Simulation summary

When SrBi2HfO6 (space group R3, no. 146) is calculated with r²SCAN, the computed energy gap is 3.49 eV.

When Fr2Li2Hg2Te3Se (space group C2) is calculated with vdW-DF-cx, the computed energy gap is 0.60 eV.